At the PBEsol level, Ba3P2S8 (barium orthothiophosphate) (R-3m, rhombohedral) shows an isotropic shear modulus μ (Hill approximation) of 20.07 GPa, a modulus of elasticity (Hill average) of 51.99 GPa, an elastic stiffness c11 of 80.82 GPa, an elastic stiffness c12 of 35.17 GPa and an elastic stiffness c13 of 18.47 GPa. According to r²SCAN, FeAlH6 (R-3, rhombohedral) has an isotropic shear modulus μ (Hill approximation) of 41.83 GPa, a modulus of elasticity (Hill average) of 94.61 GPa, an elastic stiffness c11 of 93.16 GPa, an elastic stiffness c12 of 2.44 GPa, an elastic stiffness c13 of 19.90 GPa and an elastic stiffness c33 of 121.8 GPa. According to PET-OMAD-S (machine-learned potential), FeRuAl4 (Cmmm, orthorhombic) has an isotropic shear modulus μ (Hill approximation) of 97.28 GPa, a modulus of elasticity (Hill average) of 241.9 GPa, a highest Γ-point phonon frequency of the simulation cell of 437.4 1/cm, an enthalpy of mixing ΔH_mix from the I4/mmm end members RuAl2 and FeAl2 of 16.85 meV/atom, a VRH Poisson's ratio of 0.243 and a longitudinal wave velocity of the polycrystalline aggregate of 7.157 km s⁻¹. At the LDA level, LaSeO3Cl (P21/m, monoclinic) shows an isotropic shear modulus μ (Hill approximation) of 11.77 GPa, a modulus of elasticity (Hill average) of 32.21 GPa, a VRH Poisson's ratio of 0.369, a longitudinal wave velocity of the polycrystalline aggregate of 3.906 km s⁻¹ and a polycrystalline transverse sound velocity of 1.782 km s⁻¹.